Calculated properties

According to r2SCAN+rVV10, the band of the bend of CH bonded to two C and Hf (the 6th highest in wavenumber of 6 such; 6 modes per cell) at the reacting site after the step O-H* + HfCp2Me2 → O-Hf(C5H5)2Me* + CH4 on α-cristobalite SiO2(101) with 4.9 single silanols per nm² (1.6 nm² cell) (remark: such values missed their lab check in r2SCAN+rVV10; the product may have lower forms) has a lowest harmonic normal-mode frequency within the band of 807 cm-1, a harmonic wave number of the uppermost mode in the band of 847 cm-1, a ν̃_harm (E ⊥ surface) of 829 cm-1 and a harmonic wavenumber for an electric field parallel to the surface of 822 cm-1.